Q: What does DFT (r2SCAN) give for Fe$_2$MoAl in Fm$\bar{3}$m?
A: The calculated density is 7.51 g/cc, the energy relative to the most stable decomposition products is 99 meV per atom, the atomization energy per atom is 4.75 eV per atom and the DOS at E$_F$ is 0.54 per eV per atom.

Q: What does r2SCAN+rVV10 give for BaSb2O4 in C2/m?
A: The calculated density is 5.10 g/cc, the energy relative to the most stable decomposition products is 6 meV per atom and the atomization energy per atom is 4.73 eV per atom.

Q: What does DFT (r2SCAN) give for Sr$_7$Pa$_4$TiF$_{44}$ in P1?
A: The calculated density is 4.43 g/cc, the energy relative to the most stable decomposition products is 50 meV per atom and the atomization energy per atom is 5.09 eV per atom.

Task: estimate the r2SCAN+rVV10 result for ordered Hg$_{0.25}$Zn$_{0.75}$Te in I$\bar{4}$2m.
Answer: calculated density 6.36 g/cc, energy relative to the most stable decomposition products 5 meV per atom and atomization energy per atom 2.41 eV per atom

Q: What does DFT (r2SCAN) give for Sc$_3$GaO$_6$ in Ia$\bar{3}$ (no spin)?
A: The calculated density is 4.38 g/cc and the atomization energy per atom is 6.57 eV per atom.

Task: estimate the DFT (r2SCAN) result for BeB2 in P6/mmm.
Answer: calculated density 2.38 g/cc, energy relative to the most stable decomposition products 253 meV per atom, atomization energy per atom 5.25 eV per atom and DOS at E$_F$ 0.15 per eV per atom
Experimentally, BeB2 (phase not stated) has a density of 2.42 g/cm³ (pycnometry).

Task: estimate the DFT (r2SCAN) result for ThMn$_2$Ge$_2$ in I4/mmm.
Answer: calculated density 8.57 g/cc, energy relative to the most stable decomposition products -125 meV per atom, atomization energy per atom 4.63 eV per atom and DOS at E$_F$ 0.26 per eV per atom

Task: estimate the DFT (r2SCAN) result for Ba$_3$ZnON$_2$ in P4/mmm.
Answer: calculated density 5.60 g/cc, energy relative to the most stable decomposition products 9 meV per atom and atomization energy per atom 4.07 eV per atom

Q: What does DFT (r2SCAN) give for Na2Mg5InSn2 in I4/mmm?
A: The calculated density is 3.34 g/cc, the energy relative to the most stable decomposition products is 31 meV per atom, the atomization energy per atom is 2.17 eV per atom and the DOS at E$_F$ is 0.26 per eV per atom.

Task: estimate the DFT (r2SCAN) result for BaLaAuS$_3$ in Pnma.
Answer: calculated density 5.19 g/cc, energy relative to the most stable decomposition products 87 meV per atom and atomization energy per atom 4.88 eV per atom

Q: What does DFT (r2SCAN) give for rhombohedral Pr$_2$Ni$_7$?
A: The calculated density is 8.76 g/cc, the energy relative to the most stable decomposition products is 0 meV per atom and the DOS at E$_F$ is 0.75 per eV per atom.

Task: estimate the DFT (r2SCAN) result for Hf2TlC in P63/mmc (no spin).
Answer: calculated density 13.41 g/cc, atomization energy per atom 6.33 eV per atom and DOS at E$_F$ 0.233 per eV per atom
As measured, Hf2TlC (M2AX (211 MAX phase), P63/mmc) has a density of 13.65 g/cm³ (theoretical density from lattice parameters).